Simulation summary

We ran PBEsol on La3LuO6 (P3m1) (at 5 GPa) and found that its cell volume per atom is 14.6 Å^3/atom.

When BaGaPdSr (R3m) (at 6 GPa) is calculated with PET-OMAD-S (machine-learned potential), the cell volume per atom is 24.6 Å^3/atom.

We ran optB88-vdW on AgCdKSe2 (P2/c) and found that its cell volume per atom is 28.0 Å^3/atom.

We ran SevenNet-0 (machine-learned potential) on Al3As6Ga4P (R3m) and found that its cell volume per atom is 23.2 Å^3/atom.

When AgNiGaAl (P4mm) is calculated with r²SCAN, the cell volume per atom is 14.1 Å^3/atom.

When MgZrN2 (I41/amd) (-3% biaxial strain in the (001) plane) is calculated with PET-MAD-S 1.6 (machine-learned potential), the cell volume per atom is 11.1 Å^3/atom.

We ran SevenNet-0 (machine-learned potential) on Al2Ca2Cd3Ga2Zn (C2) and found that its cell volume per atom is 22.1 Å^3/atom.

We ran r²SCAN on Zr4V4Al3Ga (Amm2) and found that its cell volume per atom is 17.5 Å^3/atom.

When Li2GeSe3 (Imm2) is calculated with LDA, the cell volume per atom is 22.3 Å^3/atom.

When Mo2V3 (R-3m) (at 12 GPa) is calculated with HSE06, the cell volume per atom is 13.3 Å^3/atom.

When AlCdIr2 (P4/mmm) is calculated with BLYP, the cell volume per atom is 16.3 Å^3/atom.

We ran r²SCAN on As3Cu2PSn2Y2 (Cm) and found that its cell volume per atom is 22.7 Å^3/atom.

When Pt5W (P-62m) (+1% uniaxial strain along [1-100]) is calculated with r²SCAN, the cell volume per atom is 15.3 Å^3/atom.

When CrV3 (Fm-3m) is calculated with vdW-DF3-opt2, the cell volume per atom is 12.6 Å^3/atom.

When NOP (Cc) (+3% biaxial strain in the (001) plane) is calculated with PET-OMAD-S (machine-learned potential), the cell volume per atom is 13.3 Å^3/atom.

When Cd4GeO8Sn (C2/m) is calculated with MACE-MPA-0 (machine-learned potential), the cell volume per atom is 13.9 Å^3/atom.